Computed values

- PbMgF6 in R-3, Bi substituting for Pb (BiPb), 1 in 4: DFT-PBEsol calculated widest gap near the Fermi level 3.956 eV, calculated gap between filled and empty levels 0.201 eV
- SiN2 in Pa-3, Cd substituting for Si, 1 in 16: TASK calculated widest gap near the Fermi level 4.781 eV, calculated gap between filled and empty levels 0.293 eV